Simulation summary

Crystal	Symmetry	System	Method	Remark	Result	experiment
LaPt2Si2 (110)	No. 129	film thickness 6.4 Å	r2SCAN	-	density of states within about 0.2 eV of the Fermi level 0.578 states/eV per atom	-
HfSnO4 (100)	No. 65	film thickness 6.7 Å	LDA	-	electron affinity 6.18 eV	-
HfPtSi (010)	No. 62	film thickness 5.8 Å	PBEsol	-	surface energy 2.53 J/m²	-
HfTa2NbC4	Cmmm	neutral Hf vacancy, 32-atom cell	PBE	-	density of states within about 0.4 eV of the Fermi level 0.282 states/eV per atom	-
Na6PBi	No. 187	neutral sodium vacancy defect (3-fold site), supercell size: 24 atoms	PBEsol	-	mean outward shift of the defect site's first shell of neighbours -0.137 Å; largest shift of a host atom 0.235 Å	-
Zr2Zn (100)	No. 139	film thickness 8.2 Å	r2SCAN	-	work function 3.43 eV	-
MnNbAs2 (11-20)	No. 164	film thickness 6.8 Å	PBEsol	-	net moment 0.93 μB per atom	-
Ca3MgCl8	C2/m	-	PBE+D3(BJ)	-	static permittivity 5.5	-
WTeMo2O12	I4mm	-	PBE	-	energy of formation -1.69 eV per atom	-
Sn2Ge3SeTe4	Cm	(010) surface, 4.2 Å film	HSE06	doubtful: the k-mesh, or the interpolation on it, may be too coarse	electron affinity 3.65 eV	-
HfTiGe2Si2 (110)	No. 22	film thickness 4.3 Å	r2SCAN+rVV10	-	surface energy 1.50 J/m²	-
Sn2GeSiO8	Cmmm	In substituting for Sn, 1 in 4	r2SCAN	-	lattice constant a 6.380 Å; lattice constant b 6.543 Å; lattice constant c 6.006 Å; mean distance from the doped site to its 6 nearest neighbours 2.108 Å; change in volume per atom 1.525 %	-
t-ZrO2 (100)	-	film thickness 9.1 Å	HSE06	-	calculated smallest direct gap 4.529 eV	ZrO2 (tetragonal, P42/nmc): smallest direct gap = 5.87 eV (film, nanostructure, 5 nm layers in Al2O3 nanolaminate, Al2O3 absorption subtracted, optical transmission and reflection)
Re2C	No. 194	-	PET-MAD-S 1.6 (machine-learned potential)	-	volume 11.6 Å³ per atom	-
half-Heusler MgCuSn	-	neutral tin vacancy defect, supercell size: 24 atoms	PBEsol	doubtful	density of states within about 0.4 eV of the Fermi level 0.372 states/eV per atom	-
CuZnAl4	No. 97	-	PET-MAD-S 1.6 (machine-learned potential)	without LO-TO splitting	top optical phonon 330 cm⁻¹	-